{"compound": "gaseous EtOH", "system": "name: ethanol", "method": "ωB97X-D3(BJ)", "ZPE correction [eV]": 2.192}
{"compound": "α-Al2O3", "system": "C-for-Al substitution, charge +3, spin 1, about C1 symmetry, nucleus: Al with 6 O at 1.83 to 1.99 Å, 1.85 Å from the atom with the most spin", "method": "r²SCAN on HSE06 geometries", "remark": "the isotropic part lacks core polarization", "isotropic ²⁷Al HFCC [MHz]": -12.6, "axial part b of the aluminum-27 hyperfine interaction (A∥ = A_iso + 2b) [MHz]": 0.49}
{"compound": "the transition state of the gas-phase ligand exchange RhCl(CO)2 + SiH(CH3)3 → RhH(CO)2 + SiCl(CH3)3", "system": "singlet path, step 1 of 2", "method": "ωB97X-D3(BJ)", "Rh–Cl separation for the bond that undergoes scission in the reaction [Å]": 2.31, "MBO of the Rh–Cl bond that breaks in the reaction": 0.81, "Si–H separation for the bond that undergoes scission in the reaction [Å]": 2.06, "MBO of the Si–H bond that breaks in the reaction": 0.20, "r_Rh–H (bond formed during the reaction) [Å]": 1.58, "Rh-H MBO (bond formed on reaction)": 0.73}
{"compound": "reaction CH2C* → CH2* + C* on Si-terminated hexagonal MoSi2(10-11)", "method": "RPBE//rev-vdW-DF2", "remark": "not checked against measurements", "reaction energy at infinite separation of the adsorbed species [eV]": 0.02}
{"compound": "subsurface interstitial P under the Ni-terminated δ-Ni2Si(100) surface", "system": "axes b < a < c, 1.9 P atoms/nm², most stable site up to 2.15 Å deep", "method": "rev-vdW-DF2", "remark": "this method missed its lab check on pure metals; the clean slab may be magnetic; a host atom moved far off its site", "energy change on absorbing one phosphorus atom from PH3 gas, leaving 3/2 H2 in the gas phase (negative if energy is released) [eV]": -0.47}
{"compound": "P segregant at the Ta-terminated Ir(111)/WC-type TaN(0001) coincidence interface", "system": "one solute atom per 1.02 nm², matched at 16:13 surface cells, rotated by 13.9°, TaN strained by 2.7% and 2.7%", "method": "PBEsol", "remark": "the same calculation in r2SCAN missed its lab check; an idealized interface, with no sites tried inside the TaN; the conductor would break within itself first", "Rice-Wang change in cleavage work per impurity atom (negative when embrittling), impurity left on the TaN side of the cleaved interface [eV]": -2.60}
{"compound": "perovskite BaTiO3 supercell of 8 formula units with 1 Ti replaced by Ca and 1 O removed", "system": "lowest arrangement found, stress-free, space group Pm, pseudocubic axes a ≤ b ≤ c, single domain at 0 K and fixed strain", "method": "LDA", "remark": "the same calculation in r2SCAN+rVV10 missed its lab check; a lower form of the perovskite cell exists; a very soft mode makes the permittivity uncertain along one axis; functionals give different space groups; the cell is polar, so this may be a frozen ferroelectric's response", "directionally averaged static relative permittivity ε_r": 121, "zero-frequency relative permittivity along a": 310, "total (electronic + ionic) dielectric constant along b": 27.4, "c-axis static κ": 26.8}
{"compound": "the transition state of the gas-phase reaction SiCl(CH3)3 + Si(OH)(OSiH3)3 → Si(CH3)3(OSi(OSiH3)3) + HCl", "system": "singlet path; second reactant: a molecular model of a lone silanol; surface modeled: silica", "method": "ωB97X-D3(BJ)", "absolute value of the imaginary frequency [cm⁻¹]": 146, "Σq_Hirshfeld (atoms of reactant 1) [e]": -0.15}
{"compound": "amorphous HfO2 with 6.7 OH/nm²", "system": "reaction C3H9Si* + H2O → C3H10OSi + H* at a full inhibitor layer of (dimethylamino)trimethylsilane (bound by SiMe3(NMe2) + H* → SiC3H9* + C2H7N; 2.5 per nm²), 1.19 nm² cell", "method": "r²SCAN+rVV10", "remark": "this method missed its lab check on layers' densities and losses; a higher saddle may lie on the way; one patch of a glass that a learned potential made", "barrier height measured from the adsorbed state [eV]": 1.83, "ΔE_TS (vs. separated reactants) [eV]": 0.81}
{"compound": "amorphous HfF4", "system": "ligand transfer F* + Hacac → acac* + HF, which hands acac to a top Hf atom (originally bonded to 6 F), 1.39 nm² cell", "method": "RPBE//r²SCAN+rVV10", "remark": "r2SCAN+rVV10 missed its lab check on barriers; a higher saddle may lie on the way; one site of one small amorphous model", "barrier height measured from the adsorbed state [eV]": 0.96, "apparent activation barrier relative to the separated reactants [eV]": 0.49, "E_TS − E_products(ads) [eV]": 0.11, "effective barrier including desorption, defined as the largest rise from any state to a later state [eV]": 0.96}
{"compound": "fcc Cu Σ3 (11-1)/(-1-15) [1-10] asymmetric tilt grain boundary", "method": "PBEsol", "remark": "the same calculation in r2SCAN missed its lab check; a lower structure may exist", "grain boundary energy [J/m2]": 0.740}
{"compound": "MoO2Cl2 adsorbed on the Mo(321) surface precovered with 10.8 × 10^14 O atoms/cm²", "system": "1.11 nm² cell", "method": "RPBE//rev-vdW-DF2", "remark": "the same calculation in rev-vdW-DF2 missed its lab check on clean surfaces; the layer rearranges into a higher form than its reference, and a lower one may exist; an adsorbed state may be short-lived; it may split as it lands", "E_ads − E_ads(clean surface), positive if weaker [eV]": 3.81}